Simulation summary

Task: estimate the HSEsol result for ordered Al$_{0.75}$Ga$_{0.25}$P$_{0.5}$As$_{0.5}$ (space group P$\bar{1}$, triclinic) (remark: doubtful: it includes the strain energy of another functional's geometry).
Answer: Ga$_{2}$PAs–Al$_{2}$PAs mixing energy (P21/m endmembers as reference) -4.582 meV/atom